DFT results

When bulk θ (C2/m) Al2O3 is calculated with one-shot HSE06 on r2SCAN+rVV10 orbitals and geometries (remark: not checked against measurements), the energy relative to the bulk α (corundum, R-3c) phase is 45.1 meV per cation.